## InGaTe [P3m1]
r2SCAN meta-GGA results
density: 6.28 g/cm^3
energy relative to the most stable decomposition products: 134 meV/atom
atomization energy per atom: 2.69 eV atom⁻¹
density of states at the Fermi energy: 0.29 per eV per atom

## PrPaO4 [I41/amd], (111) surface
r2SCAN meta-GGA results
surface energy σ: 0.98 J/m^2

## Zn3N4Te [Pmn21]
r2SCAN meta-GGA results
cell volume per atom: 12.6 Å3/atom

## VFe3Si2 [P-3m1], (11-20) surface
r2SCAN meta-GGA results
surface energy σ: 2.13 J/m^2

## Ba7HgAl16O32 [P1, #1]
r²SCAN0 results
magnetic moment: 0.00 μB per atom

## (01-15) AgPbBr3 surface [R3c, #161]
r²SCAN+rVV10 results
surface energy σ: 0.32 J/m^2

## Sr4Ni3O9 [P321]
r2SCAN meta-GGA results
elongation of the crystal's equilibrium form: 1.33
flatness of the crystal's equilibrium form: 1
surface energy weighted by Wulff facet area fractions: 1.05 J/m^2
formation energy of a 5 nm nanoparticle: -2.021 eV atom⁻¹

## Ag16Ga7Al8BSe32 [I-4, #82]
HSEsol results
calculated band-gap energy: 1.85 eV